r²SCAN predicts that C49 HfSi2 (space group Cmcm) has a formation enthalpy of -0.6 eV/atom.
LDA gives CaSrHf2O6 (space group P4/mmm) (remark: doubtful: it includes the strain energy of another functional's geometry) a formation enthalpy of -3.8 eV/atom.
In the lab, BeO (P63mc) shows a formation enthalpy of -598.73 kJ/mol (α, 298 K). PBEsol+D3(BJ) predicts that wurtzite beryllia has a formation enthalpy of -2.9 eV/atom.
LDA predicts that ordered SnSe0.5Te1.5 (space group P3m1) has a formation enthalpy of -0.1 eV/atom.
GGA-PBEsol predicts that Sn2TiSiO8 (space group Cmm2) has a formation enthalpy of -2.3 eV/atom.
SevenNet-0 (machine-learned potential) gives ordered AlAs0.5Sb0.5 (space group Ima2) a formation enthalpy of -0.3 eV/atom.
LDA gives KCdBi (space group P4/nmm) a formation enthalpy of -0.4 eV/atom.
MACE-MPA-0 (machine-learned potential) predicts that ordered Si0.5Ge0.5 (space group P-3m1) has a formation enthalpy of 0.0 eV/atom.
PW91 predicts that BaHfInSn2 (space group Cmmm) (remark: doubtful: it includes the strain energy of another functional's geometry) has a formation enthalpy of -0.2 eV/atom.
LAK predicts that ordered SnTe1.5S0.5 (space group R-3m) (remark: doubtful: it includes the strain energy of another functional's geometry) has a formation enthalpy of -0.1 eV/atom.
PET-MAD-S 1.6 (machine-learned potential) gives WZrTi2Si8 (space group Amm2) a formation enthalpy of -0.4 eV/atom.
GGA-PBEsol gives K2SbNbO6 (space group P4/mmm) a formation enthalpy of -2.1 eV/atom.
r²SCAN predicts that SnPdS2 (space group Imma) has a formation enthalpy of -0.4 eV/atom.
GGA-PBEsol gives CsRbPb2F6 (space group P4/mmm) a formation enthalpy of -2.5 eV/atom.
GGA-PBEsol predicts that ordered CuS0.5Se0.5 (space group P-6m2) has a formation enthalpy of -0.1 eV/atom.
GGA-PBE gives CdNiO2 (space group R-3m) a formation enthalpy of -0.8 eV/atom.
GGA-PBE predicts that W2Si3C5 (space group R3m) (remark: doubtful: it includes the strain energy of another functional's geometry) has a formation enthalpy of 0.1 eV/atom.
SevenNet-l3i5 (machine-learned potential) predicts that HfZrNb2O8 (space group P-4m2) has a formation enthalpy of -2.8 eV/atom.
PET-OMat-S (machine-learned potential) gives CaZrCo4Si4 (space group C2/m) a formation enthalpy of -0.7 eV/atom.
GGA-PBE predicts that V3FeCo2C (space group Fd-3m) has a formation enthalpy of -0.3 eV/atom.
GGA-PBEsol gives Hf2CO (space group R-3m) (remark: doubtful: it includes the strain energy of another functional's geometry) a formation enthalpy of -1.9 eV/atom.
PBE+rVV10L gives W3VS7Se (space group P3m1) (remark: doubtful: it includes the strain energy of another functional's geometry) a formation enthalpy of -0.9 eV/atom.
r²SCAN gives GeTaCSn (space group P3m1) (remark: doubtful: it includes the strain energy of another functional's geometry) a formation enthalpy of 0.6 eV/atom.
GGA-PBE predicts that Ni3BGe (space group I4/mcm) has a formation enthalpy of -0.1 eV/atom.
GGA-PBE gives MnCoB2 (space group I-4m2) (remark: doubtful: it includes the strain energy of another functional's geometry) a formation enthalpy of -0.4 eV/atom.
Experimentally, GeO2 (quartz type, P3121) has a formation enthalpy of -131.7 kcal/mol. MACE-MPA-0 (machine-learned potential) gives GeO2 (space group P6422) a formation enthalpy of -1.7 eV/atom.
MACE-MPA-0 (machine-learned potential) gives KZnAs (space group P6_3/mmc) a formation enthalpy of -0.5 eV/atom.
PBE+U predicts that EuGa2Ge4 (space group Cmcm) has a formation enthalpy of -0.2 eV/atom.
PBE+U predicts that EuSr2AlBi3 (space group Cmce) has a formation enthalpy of -0.7 eV/atom.
SevenNet-l3i5 (machine-learned potential) predicts that Pb2HfTiO6 (space group R3m) has a formation enthalpy of -2.4 eV/atom.
MACE-MPA-0 (machine-learned potential) gives YScO3 (space group Pmm2) a formation enthalpy of -3.4 eV/atom.
LDA predicts that ordered Sc0.5In0.5N (space group C2/m) has a formation enthalpy of -1.3 eV/atom.